Calculated properties

When HfSi5C4Ge2 (Pmm2) (+1.6% biaxial strain in the (100) plane, other dimensions held) is calculated with PBE (remark: doubtful), the strain energy is 7.367 meV/atom. When Al3As2PO12 (C2) (-1.6% uniaxial strain along [001]) is calculated with PBE, the strain energy is 0.997 meV/atom and the uniaxial tensile stress (negative in compression) is -1.130 GPa. When WSeS (Cm) (+2% biaxial strain in the (001) plane) is calculated with PBE+D3(BJ), the strain energy is 11.53 meV/atom and the mean in-plane stress (negative in compression) is 4.877 GPa. When NiCo3Si8 (Pmmm) (+1.5% uniaxial strain along [100]) is calculated with PET-OMat-S (machine-learned potential), the strain energy is 1.517 meV/atom and the uniaxial tensile stress (negative in compression) is 2.515 GPa. We ran PBE on sphalerite-type CdTe (-0.5% biaxial strain in the (110) plane) and found that its strain energy is 0.357 meV/atom and its mean in-plane stress (negative in compression) is -0.314 GPa. We ran PBE on LaBrCl2 (Pm) (+3% uniaxial strain along [100], other dimensions held) and found that its strain energy is 3.116 meV/atom and its uniaxial tensile stress (negative in compression) is 1.100 GPa. When V2LaLiO7 (I-4m2) (+3% uniaxial strain along [110], other dimensions held) is calculated with PET-OMat-S (machine-learned potential), the strain energy is 7.594 meV/atom and the uniaxial tensile stress (negative in compression) is 6.369 GPa. When In2Sc2YN5 (Imm2) (+0.5% uniaxial strain along [100]) is calculated with SevenNet-l3i5 (machine-learned potential), the strain energy is 0.257 meV/atom and the uniaxial tensile stress (negative in compression) is 1.279 GPa. When a sheet of GeSc2S2Te2 (+1% biaxial strain in its plane) is calculated with SevenNet-0 (machine-learned potential), the strain energy is 1.447 meV/atom and the average in-plane stress σ2D (+ tensile, − compressive) is 1.191 N/m. When Ga3V3N8 (Pm) (+1.5% uniaxial strain along [001]) is calculated with PBEsol, the strain energy is 0.762 meV/atom and the uniaxial tensile stress (negative in compression) is 1.482 GPa. When Ga3InO6 (Cm) (-1.6% biaxial strain in the (100) plane) is calculated with PBEsol, the strain energy is 2.203 meV/atom and the mean in-plane stress (negative in compression) is -1.091 GPa. When In2Ba3O6 (I4/mmm) (-1.2% uniaxial strain along [001]) is calculated with PBE, the strain energy is 0.966 meV/atom and the uniaxial tensile stress (negative in compression) is -1.423 GPa. When CsGeI2Br (Pmmm) (-0.8% biaxial strain in the (001) plane) is calculated with SevenNet-0 (machine-learned potential), the strain energy is 0.539 meV/atom and the mean in-plane stress (negative in compression) is -0.273 GPa. When monoclinic InSe (+2.25% biaxial strain in the (010) plane, other dimensions held) is calculated with PBE+D3 (remark: doubtful: it relaxed to a cell whose proportions differ from the given one's by over 8%), the strain energy is 7.117 meV/atom and the mean in-plane stress (negative in compression) is 1.725 GPa. When MoW2NbSi8 (P2/m) (-0.5% biaxial strain in the (010) plane) is calculated with PET-OMAD-S (machine-learned potential), the strain energy is 1.003 meV/atom and the mean in-plane stress (negative in compression) is -2.281 GPa. When NbRuBa2O6 (P4/mmm) (+3% biaxial strain in the (001) plane, other dimensions held) is calculated with SevenNet-l3i5 (machine-learned potential), the strain energy is 27.76 meV/atom and the mean in-plane stress (negative in compression) is 9.880 GPa. We ran MACE-MPA-0 (machine-learned potential) on As2O5 (Fdd2) (-1.2% biaxial strain in the (100) plane) and found that its strain energy is 0.584 meV/atom and its mean in-plane stress (negative in compression) is -0.474 GPa. We ran SevenNet-0 (machine-learned potential) on dolomite-type BaB2TiO6 (+3% uniaxial strain along [0001]) and found that its strain energy is 2.116 meV/atom and its uniaxial tensile stress (negative in compression) is 1.795 GPa. When HgCdSe2 (P-4m2) (-3% biaxial strain in the (001) plane) is calculated with PBE, the strain energy is 7.177 meV/atom and the mean in-plane stress (negative in compression) is -1.245 GPa. When FeCuI4 (Cm) (-3% biaxial strain in the (001) plane) is calculated with LDA (remark: doubtful), the strain energy is 11.77 meV/atom and the mean in-plane stress (negative in compression) is -2.515 GPa. We ran LDA (VWN) on Zr3N (R-3c) (-0.75% biaxial strain in the (0001) plane) (remark: doubtful: it includes the strain energy of another functional's geometry) and found that its strain energy is -1.486 meV/atom. When Au2In2O3S3 (C2) (+2% biaxial strain in the (100) plane) is calculated with PBEsol, the strain energy is 3.002 meV/atom and the mean in-plane stress (negative in compression) is 1.504 GPa. When antifluorite Be2C (+2.4% biaxial strain in the (110) plane) is calculated with LDA, the strain energy is 11.61 meV/atom and the mean in-plane stress (negative in compression) is 12.63 GPa. We ran SevenNet-0 (machine-learned potential) on FeNa2O3 (Cmc21) (+0.5% biaxial strain in the (001) plane) and found that its strain energy is 0.140 meV/atom and its mean in-plane stress (negative in compression) is 0.320 GPa.